Simulation summary

DFT-r2SCAN gives Sc2Nb2CuP4 (P-6m2) an energy of formation of -1.1 eV/atom.
r²SCAN+U predicts that monoclinic Al2 Fe1 Li3 O6 (C2/m) has an energy of formation of -2.7 eV/atom.